Simulation summary

compound  symmetry  system  theory  result  experimental value
SrPtAl2As  I4mm  -  r²SCAN  cell volume per atom 20.5 Å³/atom  -
LuNaO$_2$  C2/c, no. 15  -  HSE06  computed direct band gap 5.72 eV  -
K2MnF5  P4/mmm  -  r²SCAN+U+rVV10  mass density 2.85 g/cm3; energy above the lowest-energy combination of other phases 17 meV/atom  K2MnF5 (phase not stated): density = 2.985 g/cm³ (298 K)
Li$_2$LuO$_4$Sc  I$\bar{4}$m2, no. 119  -  DD-r²SCANH with spin-orbit coupling  difference between the lowest direct and fundamental band gaps (E$_{dir}$ − E$_g$) in DD-r2SCANH 0.00 eV  -
Co2Pt  C2/c  -  r²SCAN  largest atom-resolved magnetic moment 2.07 μ_B; μ$_{0M}$ 1.33 T; Fermi-level spin polarization magnitude 67 %; ferromagnetic stabilization energy relative to the lowest competing magnetic order 134 meV per magnetic atom  -
SiI2Cl  C2/m  -  rev-vdW-DF2  formation energy per atom -0.62 eV/atom  -
Li$_2$O$_6$SiTe  C2, no. 5  -  HSE06  computed energy gap 5.34 eV  -
BrCLaN$_2$  P2$_1$/m, no. 11  -  r²SCAN  net spin moment 0.00 μB per atom  -
B$_2$TiW  Amm2, no. 38  -  PBE  formation energy per atom -0.79 eV/atom  -
CrS$_4$Ti$_2$  C2/m, no. 12  -  r²SCAN  cell volume per atom 17.0 Å³/atom  -
Sn2SbP  P4/nmm  no spin  r²SCAN  mass density 6.15 g/cm3; cohesive energy 3.04 eV/atom; total DOS at the Fermi energy 0.441 per eV per atom  -
CuKMnO$_3$  C2/c, no. 15  -  r²SCAN  mass density 4.19 g/cm3; energy above the lowest-energy combination of other phases 142 meV/atom; cohesive energy 4.25 eV/atom  -
Co$_5$Gd  P6/mmm, no. 191  -  r²SCAN  mass density 9.02 g/cm3; energy above the lowest-energy combination of other phases 7 meV/atom; cohesive energy 4.67 eV/atom; total DOS at the Fermi energy 1.20 per eV per atom  density = 8.8 g/cm³ (CaCu5 type)
chalcopyrite CdSiAs2  I-42d  -  HSEsol  computed direct band gap 1.54 eV; mass density 5.17 g/cm3  band gap = 1.6 eV (chalcopyrite, 298 K), density = 5.12 g/cm³ (chalcopyrite, 298 K, X-ray)
S$_2$Si  I4/mcm, no. 140  -  r²SCAN0  net spin moment 0.00 μB per atom  -
Ga$_6$Pt$_7$Sc$_4$  R$\bar{3}$m, no. 166  -  r²SCAN  mass density 10.85 g/cm3; energy above the lowest-energy combination of other phases 125 meV/atom; cohesive energy 5.26 eV/atom; total DOS at the Fermi energy 0.26 per eV per atom  -